Computed values

The (010) surface of Ir5RhAl6 (space group Cmmm) (6.3 Å film) was studied in MS0 (remark: doubtful: it includes the strain energy of another functional's geometry), where its γ_surf equals 2.37 J/m².

Within PBEsol, the (11-20) surface of Co4NiCu (space group P3m1) (3.7 Å film) is found to have a γ_surf of 2.75 J/m².

Within optB86b-vdW, a (110)-oriented surface of Rh5Pt (space group P4/mmm) (7.6 Å thick film) is found to have a near-Fermi-level density of states (DOS, window half-width ≈ 0.2 eV) of 1.871 states/eV per atom.

A neutral vacancy on the Zn sublattice (VZn) (site 1 of 3) in Ba4PdZn3 (space group Pmm2) (calculated in a cell of 32 atoms) was studied in r2SCAN, where its largest displacement of a host atom equals 0.223 angstrom.

Within HSEsol+SOC, a (100)-oriented surface of MgAuCu2 (space group I4/mmm) (3.9 Å thick film) is found to have a calculated band gap Eg of 0.00 eV.

A (001)-oriented surface of KAlS2 (space group C2/c) (5.1 Å thick film) was studied in MS-PBEl (remark: doubtful: the cells may differ in a second way, such as a distortion that only some of them made, so their differences needn't come from the stated change), where its conduction band minimum below the vacuum level equals 1.60 eV.

A neutral vacancy on the Co sublattice (VCo) in WMoIr3Co3 (space group P-6m2) (calculated in a cell of 24 atoms) was studied in PBEsol, where its mean radial displacement of the defect's first coordination shell (positive outward) equals -0.001 angstrom and its largest displacement of a host atom equals 0.064 angstrom.

Within r2SCAN, Hg substituting for Ag in AgInPtO4 (space group Imma) (1 in 4) is found to have a lattice parameter a of 6.301 angstrom, a b-axis length of 6.615 angstrom, a cell parameter along the c axis of 9.156 angstrom, a ⟨dNN⟩ (dopant site, 4-fold coordination) of 2.306 angstrom and a volumetric strain based on volume per atom of 1.026 %.